- cubic SnO$_2$ (#205), (001)-oriented surface, 7.7 Å thin film: DFT-PBE (remark: doubtful: it includes the strain energy of another functional's geometry) specific surface energy 1.5 J/m2
- cadmium telluride CdTe, (110) surface slab, ≈14-Å-thick layer: HSE06@PBE calculated minimum direct band gap 1.960 eV